[r2SCANh] barium zirconate [Pm3̄m]: low-frequency dielectric constant = 48.8 [experiment: BaZrO3 (perovskite, Pm-3m): static permittivity 40 (ceramic)]
[HSE06] MgAs₄ [P2₁/c]: computed direct band gap = 0.88 eV
[r2SCAN] Ca4N2F [P4/mmm]: shear modulus = 54 GPa, Young's modulus = 129 GPa
[Boltzmann transport with scattering in proportion to the density of states (r2SCAN's bands fitted to HSE06's, with spin-orbit coupling)] CuSbTeSe [R3m], temperature: 300, bands: hse06, doping: 20: thermoelectric power for 10²⁰ electrons/cm³ at 300 K assuming a relaxation time inversely proportional to the density of states = 12 uV/K, p-type Seebeck coefficient S (10²⁰ cm⁻³, 300 K, DOS-proportional scattering) = -43 uV/K